DFT results

Within r2SCAN+rVV10, a free-standing (100) film of 4 cation layers cut from rock salt (Fm-3m) GaN (bare) (remark: not checked against measurements) is found to have a layer-resolved ECoN averaged over both slab faces, cation layer 1 from the surface of 5.0 and a layer-resolved ECoN averaged over both slab faces, cation layer 2 from the surface of 6.0.

Within r2SCAN+rVV10, an unsupported (010) nanosheet comprising 6 cationic layers of m-HfO2 (P21/c) (H2O uptake: 1 per 26 Å² per face) (remark: not checked against measurements; sensitive to the arrangement of H) is found to have an effective coordination number (ECoN) of cation layer 1 from the higher-vacuum-level surface of 6.2, an effective coordination number (ECoN) of cation layer 2 from the higher-vacuum-level surface of 6.7, an effective coordination number (ECoN) of cation layer 3 from the higher-vacuum-level surface of 6.8, an effective coordination number (ECoN) of cation layer 4 from the higher-vacuum-level surface of 6.8, an effective coordination number (ECoN) of cation layer 5 from the higher-vacuum-level surface of 6.7 and an effective coordination number (ECoN) of cation layer 6 from the higher-vacuum-level surface of 6.2.

an unsupported 6-cation-layer ZrO2 (100) slab cleaved from the antipolar Pbca phase (indices referred to a 10.1 × 5.3 × 5.1 Å cell, 1 × (2 N substituting for 3 O) per 27 Å² surface cell on each side) was studied in r2SCAN+rVV10 (remark: not checked against measurements), where its layer-resolved ECoN averaged over both slab faces, cation layer 1 from the surface equals 4.8, its layer-resolved ECoN averaged over both slab faces, cation layer 2 from the surface equals 6.5 and its layer-resolved ECoN averaged over both slab faces, cation layer 3 from the surface equals 6.8.

Within r2SCAN+rVV10, a free-standing (100) nanosheet of β-Ga2O3 (C2/m) containing 6 layers of cations (planes indexed in a 12.2 × 3.0 × 5.8 Å lattice, strained by -2% along both in-plane axes, bare surfaces) (remark: not checked against measurements) is found to have a layer-resolved ECoN averaged over both slab faces, cation layer 1 from the surface of 4.5, a layer-resolved ECoN averaged over both slab faces, cation layer 2 from the surface of 4.9 and a layer-resolved ECoN averaged over both slab faces, cation layer 3 from the surface of 4.9.

a free-standing (001) film of 2 cation layers cut from monoclinic (P21/c) Hf0.5Zr0.5O2 (Hf and Zr in alternate planes, in-plane lattice relaxed, with areas as cut, bare) was studied in r2SCAN+rVV10 (remark: not checked against measurements; the film left that phase as it relaxed, and what it became depends on the search), where its layer-resolved ECoN averaged over both slab faces, cation layer 1 from the surface equals 4.9.

Within r2SCAN+rVV10, a free-standing (0001) film of 8 cation layers cut from layered hexagonal (P63/mmc) ZnO (Miller indices referred to a 3.4 × 3.4 × 4.4 Å cell, clean surface) (remark: not checked against measurements) is found to have a layer-resolved ECoN averaged over both slab faces, cation layer 1 from the surface of 3.7, a layer-resolved ECoN averaged over both slab faces, cation layer 2 from the surface of 4.4, a layer-resolved ECoN averaged over both slab faces, cation layer 3 from the surface of 4.4 and a layer-resolved ECoN averaged over both slab faces, cation layer 4 from the surface of 4.4.

a free-standing (001) film of 6 cation layers cut from brookite (Pbca) TiO2 (indexed on a 9.2 × 5.4 × 5.1 Å cell, with 5 H2O taken up on each face per 50 Å² cell) was studied in r2SCAN+rVV10 (remark: not checked against measurements; some molecules are loosely bound and turn easily; sensitive to the arrangement of H), where its effective coordination number (ECoN) of cation layer 1 from the higher-vacuum-level surface equals 5.3, its effective coordination number (ECoN) of cation layer 2 from the higher-vacuum-level surface equals 5.8, its effective coordination number (ECoN) of cation layer 3 from the higher-vacuum-level surface equals 5.8, its effective coordination number (ECoN) of cation layer 4 from the higher-vacuum-level surface equals 5.8, its effective coordination number (ECoN) of cation layer 5 from the higher-vacuum-level surface equals 5.8 and its effective coordination number (ECoN) of cation layer 6 from the higher-vacuum-level surface equals 5.4.

a free-standing θ-Al2O3(100) slab (C2/m) with 6 cation layers (indices based on a 11.8 × 2.9 × 5.6 Å unit cell, 2×1 supercell, coverage of 1 H2O per 33 Å² on each side) was studied in r2SCAN+rVV10 (remark: not checked against measurements), where its layer-resolved ECoN averaged over both slab faces, cation layer 1 from the surface equals 4.7, its layer-resolved ECoN averaged over both slab faces, cation layer 2 from the surface equals 4.9 and its layer-resolved ECoN averaged over both slab faces, cation layer 3 from the surface equals 4.9.

a free-standing (110) film of 4 cation layers cut from rutile (P42/mnm) GeO2 (2×1 cell, with 2 × (O replaced by NH) on each face per 36 Å² cell) was studied in r2SCAN+rVV10 (remark: not checked against measurements), where its layer-resolved ECoN averaged over both slab faces, cation layer 1 from the surface equals 5.3 and its layer-resolved ECoN averaged over both slab faces, cation layer 2 from the surface equals 6.0.

Within r2SCAN+rVV10, a free-standing (100) film of 6 cation layers cut from rutile (P42/mnm) SnO2 (at -2% biaxial strain, bare) (remark: not checked against measurements) is found to have a layer-resolved ECoN averaged over both slab faces, cation layer 1 from the surface of 4.9, a layer-resolved ECoN averaged over both slab faces, cation layer 2 from the surface of 6.0 and a layer-resolved ECoN averaged over both slab faces, cation layer 3 from the surface of 6.0.